Computed values

Q: What does DFT-r2SCAN give for diffusion of the interstitial H along the Σ7 (21-30) twin boundary in WC-type TaN (remark: not checked against measurements)?
A: The segregation energy referenced to the identical defect in bulk TaN (negative values favor segregation) is -1.38 eV.